DFT (LDA) predicts that Ag2 Cl3 Li1 (Cmcm) has an E_onset (α = 10 μm⁻¹) of 3.216 eV, a reflectivity R(λ = 589 nm) of 16.22 %, a refractive index at 589 nm of 2.349, an extinction coefficient k at 589 nm of 0.000, a refractive index at 193 nm of 1.964 and an extinction coefficient k at 193 nm of 0.840. rev-vdW-DF2 predicts that Cl5 N2 P1 (P1) (under 1.5 GPa) has a volume of 22.0 Å^3/atom. SevenNet-l3i5 (machine-learned potential) predicts that Mn1 Rh2 Ta1 (P4/mmm) (remark: doubtful: it relaxed to a cell whose proportions differ from the given one's by over 8%) has a volume of 15.0 Å^3/atom. DFT-PBEsol gives Ag1 O3 Ta1 (C2/m) (under 1.5 GPa) a calculated direct band gap of 1.888 eV. DFT (LDA) predicts that Ir1 Ru5 W2 (Amm2) has a calculated energy gap of 0.00 eV. r²SCAN+rVV10 gives PdCo2PtIn2 (P3m1) an enthalpy of formation of -0.11 eV/atom. PET-OMat-S (machine-learned potential) predicts that Fe1 Ir4 Ni4 (I4/mmm) has a G_Hill of 114.8 GPa, a polycrystalline Young's modulus (Hill) of 295.1 GPa, a c11 of 408.5 GPa, a c12 of 122.9 GPa, a c13 of 172.1 GPa and a c33 of 317.9 GPa. DFT (r2SCAN) gives MgHg2ZnTe4 (Pmm2) (remark: doubtful: two programs disagree under PBEsol) a volume of 33.2 Å^3/atom. SOGGA predicts that Ba2GeS3 (C2/c) (on the lattice of Sr2GeS3) has a median optical excitation energy of 4.527 eV. DFT (r2SCAN) predicts that Fe2CoPt3 (Cmmm) (at 20 GPa) has a DOS near EF (about ±0.4 eV) of 0.603 states/eV per atom, a spin polarization near EF of -49.62 % and a maximum atom-resolved spin moment of 3.217 μ_B. DFT (r2SCAN) predicts that scheelite-type LuVO₄ (ε_biax = -1.2% in the (110) plane) has an electron band mass of 2.31 m_0. rVV10 predicts that C24H12Cl4N4O2S8 (P-1) (remark: without LO-TO splitting) has an ω_max(Γ) of 3194 cm^-1. MACE-MPA-0 (machine-learned potential) predicts that Ge8 Mg3 O20 Zn1 (Pm) has a volume of 10.4 Å^3/atom. DFT-PBEsol predicts that Co3Ni3Ge2Si4 (Pm) (at 16 GPa) has a volume of 10.8 Å^3/atom. DFT-PBEsol gives PbS2 (Fm-3m) a volume of 24.5 Å^3/atom. PET-OMat-S (machine-learned potential) gives Ni1 P2 W1 (P6₃/mmc) a G_Hill of 97.05 GPa, a polycrystalline Young's modulus (Hill) of 242.8 GPa, a c11 of 262.9 GPa, a c12 of 70.49 GPa, a c13 of 131.2 GPa and a c33 of 289.1 GPa. hybrid DFT (HSE06) gives Cs2GeClBr3 (Immm) (-2% biaxial strain in the (001) plane) an electron band mass of 0.18 m_0. DFT-PBEsol gives Al1 Fe1 Ti1 (I4mm) a net spin moment of 0.28 Bohr magnetons per atom. PBEsol+D3(BJ) gives C₂₆H₁₂S₈ (P1̄) a calculated direct band gap of 1.458 eV. Experiment gives unstrained Fe0.5Ni0.5 (alloy, Fm-3m) a saturation moment per atom of 1.56 μB (single crystal, 300 K, disordered, volume magnetization). DFT (r2SCAN) predicts that L10 FeNi (+2.4% [001] uniaxial strain) has a net spin moment of 1.70 Bohr magnetons per atom. BEEF-vdW predicts that MoCl4 (Cmmm) has a DOS near EF (about ±0.4 eV) of 0.555 states/eV per atom and a maximum atom-resolved spin moment of 1.601 μ_B. PBEsol+D3(BJ) predicts that Sr2InBi5 (I4/mmm) has a DOS near EF (about ±0.2 eV) of 0.558 states/eV per atom. DFT (r2SCAN) predicts that Fe1 Ni2 Te4 (C2/m) (ε_biax = +1% in the (100) plane) has a DOS near EF (about ±0.2 eV) of 0.635 states/eV per atom, a spin polarization near EF of -17.77 % and a maximum atom-resolved spin moment of 2.033 μ_B. DFT (r2SCAN) predicts that La1 Mg1 P1 S1 (R3̄m) has a calculated energy gap of 1.71 eV. hybrid DFT (HSE06) predicts that a sheet of NbSe2Cl2 (+2% uniaxial strain in its plane, at right angles to a shortest lattice vector) has a calculated energy gap of 2.10 eV. hybrid DFT (HSE06) gives BaFeS2O8 (P-3m1) (-1.5% uniaxial strain along [0001]) a volume of 14.5 Å^3/atom. DFT (LDA) predicts that Ag3 Co3 Cu1 Rh1 (P4̄m2) has a DOS near EF (about ±0.2 eV) of 1.123 states/eV per atom, a spin polarization near EF of -66.84 % and a maximum atom-resolved spin moment of 1.684 μ_B. Experiment gives Ni0.75Au0.25 (alloy, Fm-3m) a saturation moment per atom of 0.32 μB (quenched solid solution, from saturation magnetisation extrapolated to 0 K). hybrid DFT (HSE06) predicts that Ni3Au (I4/mmm) (remark: doubtful: the run may have ended in a false, metastable or unconverged electronic or spin state) has a net spin moment of 0.66 Bohr magnetons per atom. PBEsol+DMFT predicts that B1 Ni2 (P6₃/mmc) has a largest lasting magnetic moment of any d shell in the paramagnetic regime of 0.073 μ_B, a maximum equal-time d-shell moment of 1.041 μ_B and a quasiparticle mass renormalization of 1.289. SOGGA11 gives C1 Nb1 Ti1 (P3̄m1) (P3̄m1 ordering, 12% unlike pairs) a DOS near EF (about ±0.4 eV) of 0.783 states/eV per atom. DFT (r2SCAN) predicts that Mo1 Se1 Te1 (Cm) (ε_biax = -1.5% in the (100) plane) has a hole conductivity effective mass (directional harmonic mean) of 0.991 m_0. DFT (r2SCAN) predicts that CrB-type ScSi (under 2 GPa) has a volume of 17.8 Å^3/atom.